Calculated properties

According to MACE-MPA-0 (machine-learned potential), As_{S} in Sn2S3Te [R-3m] (1 out of 12) has a substitution energy E_sub of 1.21 eV.

According to BLYP, Zn_{Mg} in Mg2VBr6 [P-31m] (1 out of 6) (remark: doubtful: it includes the strain energy of another functional's geometry) has a substitution energy E_sub of 2.27 eV.

According to LDA, Zn_{Cd} in MgCdSn2O6 [R3] (1 out of 4) (remark: doubtful: it includes the strain energy of another functional's geometry) has a substitution energy E_sub of -0.54 eV.

According to PBE, Al_{Hg} in Cd3HgS2Se2 [Pm] (1 out of 4) (remark: doubtful) has a substitution energy E_sub of -1.39 eV.

According to PBEsol, Ge substituting for Ga (site 1 of 2) in InGa2As3 [P21] (1 in 8) (remark: doubtful) has a substitution energy E_sub of 1.03 eV.

According to PBEsol, N_{O} (site 1 of 3) in BaSrTa2O6 [P4/mmm] (1 out of 24) (remark: doubtful) has a substitution energy E_sub of 1.84 eV.

According to SevenNet-l3i5 (machine-learned potential), In_{Sn} in Mg2SnGeO6 [R3] (1 out of 4) has a substitution energy E_sub of 1.30 eV.

At the PBE level, Cd_{Mg} in MgRuSn4 [I4/mcm] (1 out of 4) shows a substitution energy E_sub of 0.74 eV.

According to SevenNet-l3i5 (machine-learned potential), Au_{Zn} in kesterite-type Cu2ZnSiSe4 (1 out of 4) has a substitution energy E_sub of 1.61 eV.

According to AM05, Pd_{Pt} in Pt [Fm-3m] (1 out of 27) (remark: doubtful: it includes the strain energy of another functional's geometry) has a substitution energy E_sub of -0.09 eV.

At the vdW-DF-cx level, Br_{S} (site 2 of 3) in WMoS3Te [P3m1] (at a (0001) biaxial strain of +3% (ordered structure's axes), site fraction 1/12) (remark: doubtful: it includes the strain energy of another functional's geometry) shows a substitution energy E_sub of 1.53 eV.

At the PET-MAD-S 1.6 (machine-learned potential) level, Zn_{Ga} (site 1 of 2) in InGa2Al2As5 [Cm] (1 out of 6) shows a substitution energy E_sub of 0.54 eV.

At the PET-OMat-S (machine-learned potential) level, Zn_{In} (site 2 of 6) in In6N5P [P3m1] (1 out of 24) shows a substitution energy E_sub of 0.58 eV.

According to PBE, In_{Sn} (next to 2 Au and 4 Cu) in AuCu3Sn4 [P2/m] (1 out of 16) has a substitution energy E_sub of -0.02 eV.

At the PET-OMat-S (machine-learned potential) level, Si_{P} in half-Heusler LiMgP (1 out of 16) shows a substitution energy E_sub of 2.72 eV.

According to PBE, Mo_{Nb} in VNbSe4 [P-6m2] (1 out of 4) (remark: doubtful: it includes the strain energy of another functional's geometry) has a substitution energy E_sub of 0.62 eV.

According to PET-MAD-S 1.6+D3(BJ) (machine-learned potential), Sb_{As} (next to 4 Ga) in InGa2AlAs4 [R3m] (1 out of 16) has a substitution energy E_sub of 0.54 eV.

According to PBE, Mg_{Ga} in GaAl3As2SbP [Pm] (1 out of 4) (remark: doubtful) has a substitution energy E_sub of 0.35 eV.

At the LAK level, Bi_{Ge} (next to 3 Si and 1 Sn) in SnSi2CGe2 [P3m1] (1 out of 8) (remark: doubtful: it includes the strain energy of another functional's geometry) shows a substitution energy E_sub of 2.25 eV.

According to PET-OMat-S (machine-learned potential), Pt substituting for Ag (next to 1 Ag, 7 Cu and 4 Sn) in AuAg3Cu8Sn4 [Cm] (1 in 6) has a substitution energy E_sub of -0.88 eV.

At the PBEsol level, Hf_{Sn} in Ba2SnTiO6 [Fm-3m] (1 out of 4) shows a substitution energy E_sub of -5.81 eV.

At the r2SCAN level, Cu_{Au} in aurostibite (AuSb2) (1 out of 8) shows a substitution energy E_sub of 0.46 eV.

According to PBEsol, Cd_{Al} in LiRhAl2 [Fm-3m] (1 out of 16) (remark: doubtful) has a substitution energy E_sub of 1.03 eV.

At the r2SCAN level, W_{Nb} (site 1 of 3) in Nb4As3P [C2] (1 out of 16) shows a substitution energy E_sub of 1.64 eV.